First-principles data

With DD-PBE0 on HSE06 geometries, we obtain for Zn_Al-Zn_Al in w-aluminum nitride (charge 0, spin 1, about Cs symmetry, nucleus: Al with 4 N at 1.87 to 1.90 Å, 4.38 Å from the atom with the most spin, mean of 2 alike) (remark: sensitive to the k-mesh; the isotropic part lacks core polarization) an isotropic ²⁷Al hyperfine coupling a of -12.2 MHz and an axial ²⁷Al hyperfine coupling b (A∥ = a + 2b) of 0.56 MHz.
Calculations on Ga_Al-Y_Al in corundum (aluminum oxide) (charge +1, spin 1/2, about C1 symmetry, nucleus: Al with 6 O at 1.80 to 2.02 Å, 2.0 Å from the atom with the most spin) with hybrid DFT (HSE06) (remark: the isotropic part lacks core polarization) yield an isotropic ²⁷Al hyperfine coupling a of -11.3 MHz and an axial ²⁷Al hyperfine coupling b (A∥ = a + 2b) of 0.70 MHz.